Crystal & Space group & Case & Functional & Remark & Result \\
\hline
Mo & Im$\bar{3}$m & Au impurity on the (110) surface, on unreconstructed stepped (5 4 $\bar{1}$) with 11.5 Å terraces and step edges parallel to [1$\bar{1}$1], one Au every 8.1 Å along the step direction & r2SCAN+rVV10 on rescaled PBEsol geometries & this method missed its lab check & step binding energy (most stable step site vs. most stable terrace site, positive if the step is favored) 0.31 eV; shift in step-edge energy per unit length for terrace-to-step transfer of gold -38 meV/Å; dilute-limit Boltzmann estimate of log10(best step site occupancy/best terrace site occupancy) at 25 °C 5.3; dilute-limit Boltzmann estimate of log10(best step site occupancy/best terrace site occupancy) at 200 °C 3.3; dilute-limit Boltzmann estimate of log10(best step site occupancy/best terrace site occupancy) at 400 °C 2.4 \\
TiN & Fm$\bar{3}$m & atomic carbon adsorbed on the (100) surface, on unreconstructed stepped (501) with 10.5 Å terraces and step edges parallel to [010], one C every 8.4 Å along the step direction & RPBE on rescaled PBEsol geometries & the same calculation in r2SCAN+rVV10 missed its lab check; a single point with large forces left, so relaxing it would change the energy; the surface rearranges with the guest at the step, so a lower structure may exist & step binding energy (most stable step site vs. most stable terrace site, positive if the step is favored) 1.49 eV; shift in step-edge energy per unit length for terrace-to-step transfer of carbon -173 meV/Å; dilute-limit Boltzmann estimate of log10(best step site occupancy/best terrace site occupancy) at 25 °C 25.1; dilute-limit Boltzmann estimate of log10(best step site occupancy/best terrace site occupancy) at 200 °C 15.8; dilute-limit Boltzmann estimate of log10(best step site occupancy/best terrace site occupancy) at 400 °C 11.1 \\
W & Im$\bar{3}$m & atomic carbon adsorbed on the (110) surface, on unreconstructed stepped (5 4 $\bar{1}$) with 11.6 Å terraces and step edges parallel to [1$\bar{1}$1], one C every 8.2 Å along the step direction & DFT (PBEsol) & the same calculation in r2SCAN+rVV10 missed its lab check & step binding energy (most stable step site vs. most stable terrace site, positive if the step is favored) -0.15 eV; shift in step-edge energy per unit length for terrace-to-step transfer of carbon 19 meV/Å; dilute-limit Boltzmann estimate of log10(best step site occupancy/best terrace site occupancy) at 25 °C -2.6; dilute-limit Boltzmann estimate of log10(best step site occupancy/best terrace site occupancy) at 200 °C -1.6; dilute-limit Boltzmann estimate of log10(best step site occupancy/best terrace site occupancy) at 400 °C -1.1 \\
Cu & Fm$\bar{3}$m & Mg impurity on the (111) surface, unreconstructed stepped (557) surface with 12.4 Å wide terraces and close-packed A-type steps ({100}-type microfacets), one Mg every 7.6 Å along the step direction & RPBE on rescaled PBEsol geometries & the same calculation in r2SCAN+rVV10 missed its lab check & step binding energy (most stable step site vs. most stable terrace site, positive if the step is favored) 0.10 eV; shift in step-edge energy per unit length for terrace-to-step transfer of magnesium -13 meV/Å; dilute-limit Boltzmann estimate of log10(best step site occupancy/best terrace site occupancy) at 25 °C 1.7; dilute-limit Boltzmann estimate of log10(best step site occupancy/best terrace site occupancy) at 200 °C 1.1; dilute-limit Boltzmann estimate of log10(best step site occupancy/best terrace site occupancy) at 400 °C 0.8 \\
NiAl & Pm$\bar{3}$m & atomic hydrogen adsorbed on the (110) surface, on unreconstructed stepped (5 4 $\bar{1}$) with 10.5 Å terraces and step edges parallel to [1$\bar{1}$1], one H every 9.9 Å along the step direction & RPBE on rescaled PBEsol geometries & the same calculation in r2SCAN+rVV10 missed its lab check & step binding energy (most stable step site vs. most stable terrace site, positive if the step is favored) 0.13 eV; shift in step-edge energy per unit length for terrace-to-step transfer of hydrogen -12 meV/Å; dilute-limit Boltzmann estimate of log10(best step site occupancy/best terrace site occupancy) at 25 °C 2.1; dilute-limit Boltzmann estimate of log10(best step site occupancy/best terrace site occupancy) at 200 °C 1.3; dilute-limit Boltzmann estimate of log10(best step site occupancy/best terrace site occupancy) at 400 °C 0.9 \\